First-principles data

r²SCAN predicts that Ti₁₃Zr₃ [Amm2, orthorhombic] has a permittivity at 633 nm (ε1) of -1.8 and a permittivity at 633 nm (ε2) of 31.

r²SCAN predicts that Au2Bi [Fd-3m] has a permittivity at 633 nm (ε1) of 5.5 and a permittivity at 633 nm (ε2) of 22.